Simulation summary

| formula | space group | system | method | remark | result |
|---|---|---|---|---|---|
| HfTl2Se3 | #11 | (010) facet, 4.0 Å thick | BLYP | - | calculated bandgap 1.92 eV |
| Cu5Ge | R32 | Ga substituting for Ge, 1 in 4 | BEEF-vdW | - | average DOS within approximately ±0.4 eV of the Fermi level 0.286 states/eV per atom |
| ZnNi4U | #216 | substitutional Hf on the U site, substitution level 1/4 | PBEsol | - | average DOS within approximately ±0.4 eV of the Fermi level 1.056 states/eV per atom |
| KAlTe2 | C2/c | - | r2SCAN | - | modulus of rigidity (Hill average) 6.98 GPa; VRH-averaged elastic modulus E 17.92 GPa; Hill-averaged Poisson ratio 0.284; v_L (polycrystal) 2.543 km/s; isotropic aggregate V_S 1.396 km/s; Debye temperature Θ_D from the average sound velocity 138.8 K |
| Al3CuNiRu | #156 | neutral Ru vacancy, vs. pure elements, 36 atoms/cell | PET-OMat-S (machine-learned potential) | - | defect formation enthalpy ΔH_f 1.12 eV |
| AlRhFeHf | - | (110)-oriented film, thickness of about 9 Å, with substitution of the outermost Al by In | PBEsol | - | mean NN distance 2.585 angstrom; height difference Δz between the highest and lowest atoms 7.297 angstrom; nearest-neighbour distance from a substitution site to the rest of the slab 2.654 angstrom |
| Al8Co4Sc | #139 | neutral Sc on the Co site, cell size N_atoms = 26 | PBEsol | doubtful: it relaxed to a cell whose proportions differ from the given one's by over 8% | average DOS within approximately ±0.4 eV of the Fermi level 0.563 states/eV per atom |
| VKCl6 | #216 | substitutional W on the vanadium site, substitution level 1/4 | PBEsol | - | cell spin magnetic moment 1 μ_B; maximum site-projected spin moment 0.273 μ_B |